PBEsol gives the band of the antisymmetric deformation of GeH3 bonded to Ge (2 modes per cell) at the reacting site before the step GeH3* → GeH* + H2(g) (at two bonded surface atoms (Ge-GeH3 and Ge-H)) on Si(110) covered with hydrogen except at the reacting site (simulation cell of 1.3 nm²) (remark: not checked against measurements) an infrared intensity I⊥ (per cell, field perpendicular to the surface plane) of 1.7 km/mol.

PBEsol predicts that the band of the Si-O stretch of OH bonded to Si (mixed with the bend of OH bonded to Si; motion of the slab's own bonds; the lower in wavenumber of 2 such; one mode per cell) at the reacting site after the step Hf-O-H* + ZrCl4 → Hf-O-ZrCl3* + HCl (earlier: HfCl4 binds at O-H and loses Cl as HCl, then H2O replaces the grafted group's Cl with OH, releasing HCl (three times)) on α-cristobalite SiO2(101) with a single-silanol density of 4.9 nm⁻² (simulation cell of 1.6 nm²) (remark: not checked against measurements; the product may have lower forms) has an infrared intensity I⊥ (per cell, field perpendicular to the surface plane) of 14 km/mol.